compound; system; method; remark; result
germanium–ruthenium neutral-atom pair in isolation; lowest state found, impact parameter b = 0, vs. Ecm; scalar-relativistic LDA; not checked against measurements; "distance of closest approach (at 1 eV) 1.658 Å; distance of closest approach (at 3 eV) 1.610 Å; distance of closest approach (at 10 eV) 1.491 Å; distance of closest approach (at 30 eV) 1.319 Å; distance of closest approach (at 100 eV) 1.083 Å; distance of closest approach (at 300 eV) 0.850 Å"
titanium–lead neutral-atom pair in isolation; lowest state found, impact parameter b = 0, vs. Ecm; scalar-relativistic MP2; "not checked against measurements; lacks spin-orbit coupling, which matters here; less sure, as one determinant describes the pair poorly"; distance of closest approach (at 10 eV) 1.712 Å
potassium–iridium neutral-atom pair in isolation; lowest state found, impact parameter b = 0, vs. Ecm; scalar-relativistic LDA; not checked against measurements; "distance of closest approach (at 300 eV) 0.842 Å; distance of closest approach (at 1000 eV) 0.615 Å; distance of closest approach (at 3000 eV) 0.4358 Å"
phosphorus–krypton neutral-atom pair in isolation; lowest state found, impact parameter b = 0, vs. Ecm; scalar-relativistic r²SCAN; not checked against measurements; "distance of closest approach (at 1000 eV) 0.517 Å; distance of closest approach (at 3000 eV) 0.3394 Å"
lithium–nickel neutral-atom pair in isolation; lowest state found, impact parameter b = 0, vs. Ecm; scalar-relativistic CCSD(T); not checked against measurements; "distance of closest approach (at 1 eV) 1.445 Å; distance of closest approach (at 30 eV) 0.822 Å; distance of closest approach (at 100 eV) 0.606 Å; distance of closest approach (at 300 eV) 0.4171 Å; distance of closest approach (at 1000 eV) 0.2611 Å; distance of closest approach (at 3000 eV) 0.1532 Å"
scandium–rhenium neutral-atom pair in isolation; lowest state found, impact parameter b = 0, vs. Ecm; scalar-relativistic MP2; "not checked against measurements; lacks spin-orbit coupling, which matters here"; distance of closest approach (at 100 eV) 1.047 Å
oxygen–vanadium neutral-atom pair in isolation; lowest state found, impact parameter b = 0, vs. Ecm; scalar-relativistic ωB97M-V; not checked against measurements; "distance of closest approach (at 1000 eV) 0.3654 Å; distance of closest approach (at 3000 eV) 0.2258 Å"
an isolated pair of neutral N and Sb atoms; lowest electronic state found, head-on collision, by centre-of-mass energy; scalar-relativistic CCSD(T); not checked against measurements; "distance of closest approach (at 1000 eV) 0.4528 Å; distance of closest approach (at 3000 eV) 0.2891 Å"
an isolated pair of neutral Na and Kr atoms; lowest electronic state found, head-on collision, by centre-of-mass energy; scalar-relativistic CCSD(T); not checked against measurements; "distance of closest approach (at 1 eV) 2.260 Å; distance of closest approach (at 3 eV) 1.940 Å; distance of closest approach (at 10 eV) 1.602 Å; distance of closest approach (at 30 eV) 1.279 Å; distance of closest approach (at 100 eV) 0.929 Å; distance of closest approach (at 300 eV) 0.693 Å"
sodium–osmium neutral-atom pair in isolation; lowest state found, impact parameter b = 0, vs. Ecm; scalar-relativistic r²SCAN; "not checked against measurements; lacks spin-orbit coupling, which matters here"; "distance of closest approach (at 1 eV) 1.944 Å; distance of closest approach (at 3 eV) 1.790 Å; distance of closest approach (at 10 eV) 1.525 Å; distance of closest approach (at 30 eV) 1.265 Å; distance of closest approach (at 100 eV) 0.993 Å"
chlorine–xenon neutral-atom pair in isolation; lowest state found, impact parameter b = 0, vs. Ecm; scalar-relativistic ωB97M-V; not checked against measurements; "distance of closest approach (at 1 eV) 2.319 Å; distance of closest approach (at 3 eV) 2.082 Å; distance of closest approach (at 10 eV) 1.774 Å; distance of closest approach (at 30 eV) 1.473 Å; distance of closest approach (at 100 eV) 1.156 Å; distance of closest approach (at 300 eV) 0.858 Å"
yttrium–mercury neutral-atom pair in isolation; lowest state found, impact parameter b = 0, vs. Ecm; scalar-relativistic LDA; not checked against measurements; "distance of closest approach (at 1 eV) 2.285 Å; distance of closest approach (at 3 eV) 2.086 Å; distance of closest approach (at 10 eV) 1.803 Å; distance of closest approach (at 30 eV) 1.522 Å; distance of closest approach (at 100 eV) 1.222 Å; distance of closest approach (at 300 eV) 0.971 Å"